First-principles data

Within DFT (PBE), the (110) face of Au4Cr [I4/m, tetragonal] (9.3-Å-thick slab) is found to have an average distance from each atom to its closest neighbor of 2.819 Å, a film thickness t from the outermost nuclear positions of 8.058 Å and a shortest interatomic distance of 2.776 Å.